According to HSE06 on r²SCAN geometries, an O atom (bonded to 1 In, 2 Ga and 1 Zn; 3.83 Å from the defect) at an O vacancy holding one H (charge -1; as H on metal; the missing O was bonded to 1 In, 1 Ga and 1 Zn; nearest metals In at 1.8 Å, Zn at 1.9 Å, Ga at 2.1 Å, In at 2.7 Å and In at 3.5 Å) in amorphous InGaZnO₄ (a-InGaZnO₄) (remark: such values missed their lab check; a learned potential made the glass; it may ionize in a larger cell; metals trap two of the electrons, and in HSE06 such forms are almost never as stable as charge +1) has a ¹⁷O C_Q of -3.21 MHz.